1. Lu3NiGa5 intermetallic [P-62m]: r²SCAN, from the Fermi surface mean plasma frequency 3.05 eV
2. ScMo [P4/nmm]: DFT-r2SCAN r2SCAN resistivity of a square wire of width 8 nm at 300 K, including any spin-orbit correction 28.1 uOhm cm, Drude momentum relaxation time of electrons at 300 K in r2SCAN, with any spin-orbit coupling correction included 17.3 fs, ρ_ph(77 K) from Ziman's resistivity formula 2.42 uOhm cm, plasma frequency (r2SCAN, with any SOC correction) 3.86 eV, d ln ρ_e-ph/dT at T = 300 K (r2SCAN, SOC-corrected where applicable) 0.374 % per K, r2SCAN electrical resistivity anisotropy ratio (max/min, including any SOC correction) 2.77